Ni8AlAs2 [Immm] by r²SCAN → modulus of the arsenic nuclear quadrupole coupling e²Qq/h 18.1 MHz, highest zero-field quadrupole resonance frequency of the As nuclei 9.94 MHz
KSbO₃ [Fd-3m] by r²SCAN → modulus of the antimony nuclear quadrupole coupling e²Qq/h 30.5 MHz, highest zero-field quadrupole resonance frequency of the Sb nuclei 9.15 MHz, zz component of the O electric-field-gradient tensor in its principal axis system 12.2 ×10²¹ V/m², η_Q(O) 0.46, modulus of the oxygen nuclear quadrupole coupling e²Qq/h 7.57 MHz, highest zero-field quadrupole resonance frequency of the O nuclei 2.19 MHz
Ti2MnFePt2Ga2 [P-4m2] by r²SCAN → modulus of the manganese nuclear quadrupole coupling e²Qq/h 1.66 MHz, highest zero-field quadrupole resonance frequency of the Mn nuclei 0.499 MHz, zz component of the Fe electric-field-gradient tensor in its principal axis system -0.06 ×10²¹ V/m², η_Q(Fe) 0.00, zz component of the Ga electric-field-gradient tensor in its principal axis system 1.23 ×10²¹ V/m², η_Q(Ga) 0.20
Au₈InSb₂ [P-1] by r²SCAN → modulus of the antimony nuclear quadrupole coupling e²Qq/h 94.8 MHz, highest zero-field quadrupole resonance frequency of the Sb nuclei 28.0 MHz
RbTlMgBr₆ [P312] by r2SCAN+rVV10 → modulus of the bromine nuclear quadrupole coupling e²Qq/h 181 MHz, highest zero-field quadrupole resonance frequency of the Br nuclei 98.1 MHz
TlPbDyBr6 [P-31c] by r2SCAN+rVV10 → modulus of the bromine nuclear quadrupole coupling e²Qq/h 85.1 MHz, highest zero-field quadrupole resonance frequency of the Br nuclei 43.0 MHz
CsRbAgCl3 [P21/m] by r2SCAN+rVV10 → modulus of the rubidium nuclear quadrupole coupling e²Qq/h 5.50 MHz, highest zero-field quadrupole resonance frequency of the Rb nuclei 2.77 MHz, zz component of the Ag electric-field-gradient tensor in its principal axis system -3.67 ×10²¹ V/m², η_Q(Ag) 0.68
La3PdPt2 [R-3c] by r²SCAN → modulus of the palladium nuclear quadrupole coupling e²Qq/h 275 MHz, highest zero-field quadrupole resonance frequency of the Pd nuclei 82.6 MHz
Ca2Mg2CuP3 [P63/mmc] by r²SCAN → modulus of the magnesium nuclear quadrupole coupling e²Qq/h 2.88 MHz, highest zero-field quadrupole resonance frequency of the Mg nuclei 0.863 MHz, zz component of the Cu electric-field-gradient tensor in its principal axis system 9.09 ×10²¹ V/m², η_Q(Cu) 0.00, modulus of the copper nuclear quadrupole coupling e²Qq/h 48.4 MHz, highest zero-field quadrupole resonance frequency of the Cu nuclei 24.2 MHz
BiInO3 [R-3] by r²SCAN → modulus of the indium nuclear quadrupole coupling e²Qq/h 51.5 MHz, highest zero-field quadrupole resonance frequency of the In nuclei 8.58 MHz, zz component of the O electric-field-gradient tensor in its principal axis system 4.84 ×10²¹ V/m², η_Q(O) 0.50, modulus of the oxygen nuclear quadrupole coupling e²Qq/h 2.99 MHz, highest zero-field quadrupole resonance frequency of the O nuclei 0.859 MHz
LaMgCu₂Si₂ [P-3m1] by r²SCAN → modulus of the magnesium nuclear quadrupole coupling e²Qq/h 0.400 MHz, highest zero-field quadrupole resonance frequency of the Mg nuclei 0.120 MHz, zz component of the Cu electric-field-gradient tensor in its principal axis system 2.62 ×10²¹ V/m², η_Q(Cu) 0.00, modulus of the copper nuclear quadrupole coupling e²Qq/h 13.9 MHz, highest zero-field quadrupole resonance frequency of the Cu nuclei 6.96 MHz
BaCoTeO5 [C2/c] by r2SCAN+U → modulus of the cobalt nuclear quadrupole coupling e²Qq/h 40.1 MHz, highest zero-field quadrupole resonance frequency of the Co nuclei 8.58 MHz, zz component of the Te electric-field-gradient tensor in its principal axis system 15.9 ×10²¹ V/m², η_Q(Te) 0.19
CoCr2GeO6 [R3] by r2SCAN+U → modulus of the germanium nuclear quadrupole coupling e²Qq/h 9.77 MHz, highest zero-field quadrupole resonance frequency of the Ge nuclei 1.63 MHz
BaPtGeSi2 [I4mm] by r²SCAN → modulus of the germanium nuclear quadrupole coupling e²Qq/h 21.7 MHz, highest zero-field quadrupole resonance frequency of the Ge nuclei 3.62 MHz, zz component of the Si electric-field-gradient tensor in its principal axis system 4.78 ×10²¹ V/m², η_Q(Si) 0.19
HfTiSn [P-62m] by r²SCAN → modulus of the titanium nuclear quadrupole coupling e²Qq/h 8.83 MHz, highest zero-field quadrupole resonance frequency of the Ti nuclei 1.83 MHz
ZrPd₈In₂ [C2/m] by r²SCAN → modulus of the indium nuclear quadrupole coupling e²Qq/h 90.5 MHz, highest zero-field quadrupole resonance frequency of the In nuclei 14.9 MHz
LuBiO₃ [Pnma] by r²SCAN → modulus of the bismuth nuclear quadrupole coupling e²Qq/h 177 MHz, highest zero-field quadrupole resonance frequency of the Bi nuclei 29.4 MHz
Ta₂Cr₃Ge [R-3m] by r²SCAN → modulus of the chromium nuclear quadrupole coupling e²Qq/h 23.0 MHz, highest zero-field quadrupole resonance frequency of the Cr nuclei 12.2 MHz, zz component of the Ge electric-field-gradient tensor in its principal axis system -9.23 ×10²¹ V/m², η_Q(Ge) 0.00, modulus of the germanium nuclear quadrupole coupling e²Qq/h 43.8 MHz, highest zero-field quadrupole resonance frequency of the Ge nuclei 7.29 MHz
Ba₂CuTaS₅ [Cmc2₁] by r²SCAN → modulus of the tantalum nuclear quadrupole coupling e²Qq/h 2902 MHz, highest zero-field quadrupole resonance frequency of the Ta nuclei 621 MHz
KYMgBr₆ [P-31c] by r2SCAN+rVV10 → modulus of the bromine nuclear quadrupole coupling e²Qq/h 76.4 MHz, highest zero-field quadrupole resonance frequency of the Br nuclei 38.7 MHz
Ba₂Fe₃HP₆O₂₂ [P-1] by r2SCAN+U → modulus of the hydrogen nuclear quadrupole coupling e²Qq/h 0.039 MHz, highest zero-field quadrupole resonance frequency of the H nuclei 0.039 MHz
Ta₂NbGa [P4/mmm] by r²SCAN → modulus of the niobium nuclear quadrupole coupling e²Qq/h 37.1 MHz, highest zero-field quadrupole resonance frequency of the Nb nuclei 6.18 MHz, zz component of the Ga electric-field-gradient tensor in its principal axis system 2.04 ×10²¹ V/m², η_Q(Ga) 0.00, modulus of the gallium nuclear quadrupole coupling e²Qq/h 8.43 MHz, highest zero-field quadrupole resonance frequency of the Ga nuclei 4.21 MHz
Y₄Co₂InGe₄ [C2/m] by r²SCAN → modulus of the indium nuclear quadrupole coupling e²Qq/h 181 MHz, highest zero-field quadrupole resonance frequency of the In nuclei 29.6 MHz
SrCoSn₂ [Cmcm] by r²SCAN → modulus of the cobalt nuclear quadrupole coupling e²Qq/h 35.7 MHz, highest zero-field quadrupole resonance frequency of the Co nuclei 7.60 MHz
TiCuB [Cmcm] by r²SCAN → modulus of the copper nuclear quadrupole coupling e²Qq/h 2.77 MHz, highest zero-field quadrupole resonance frequency of the Cu nuclei 1.55 MHz, zz component of the B electric-field-gradient tensor in its principal axis system 0.26 ×10²¹ V/m², η_Q(B) 0.58, modulus of the boron nuclear quadrupole coupling e²Qq/h 0.257 MHz, highest zero-field quadrupole resonance frequency of the B nuclei 0.135 MHz
C₁₃H₁₀Cl₂N₂O [C2/c] by r2SCAN+rVV10 → modulus of the nitrogen nuclear quadrupole coupling e²Qq/h 4.41 MHz, highest zero-field quadrupole resonance frequency of the N nuclei 3.64 MHz, zz component of the Cl electric-field-gradient tensor in its principal axis system 34.7 ×10²¹ V/m², η_Q(Cl) 0.13, modulus of the chlorine nuclear quadrupole coupling e²Qq/h 68.6 MHz, highest zero-field quadrupole resonance frequency of the Cl nuclei 34.4 MHz
MnS₂O₆F₂ [P-3] by r2SCAN+U+rVV10 → modulus of the sulfur nuclear quadrupole coupling e²Qq/h 13.5 MHz, highest zero-field quadrupole resonance frequency of the S nuclei 6.73 MHz, zz component of the O electric-field-gradient tensor in its principal axis system 13.6 ×10²¹ V/m², η_Q(O) 0.16, modulus of the oxygen nuclear quadrupole coupling e²Qq/h 8.42 MHz, highest zero-field quadrupole resonance frequency of the O nuclei 2.51 MHz
La₂CoRhO₆ [C2/m] by r2SCAN+U → modulus of the cobalt nuclear quadrupole coupling e²Qq/h 105 MHz, highest zero-field quadrupole resonance frequency of the Co nuclei 22.4 MHz, zz component of the Rh electric-field-gradient tensor in its principal axis system -15.3 ×10²¹ V/m², η_Q(Rh) 0.00
HfNbB₂ [Amm2] by r²SCAN → modulus of the niobium nuclear quadrupole coupling e²Qq/h 39.5 MHz, highest zero-field quadrupole resonance frequency of the Nb nuclei 6.56 MHz
Cr2Ni9Al [P4/mmm] by r²SCAN → modulus of the aluminum nuclear quadrupole coupling e²Qq/h 0.248 MHz, highest zero-field quadrupole resonance frequency of the Al nuclei 0.074 MHz
Zr₄Co₇Ge₆ [Im-3m] by r²SCAN → modulus of the germanium nuclear quadrupole coupling e²Qq/h 26.9 MHz, highest zero-field quadrupole resonance frequency of the Ge nuclei 4.48 MHz
Cs₅TaS₄Br₂ [Amm2] by r2SCAN+rVV10 → modulus of the bromine nuclear quadrupole coupling e²Qq/h 28.9 MHz, highest zero-field quadrupole resonance frequency of the Br nuclei 14.7 MHz